Calculations on tetragonal Co2 Fe1 Pt1 (space group P4/mmm) with HSE06 hybrid DFT yield an elastic constant C44 of 120.3 GPa and a largest spin moment on one atom of 3.570 μB.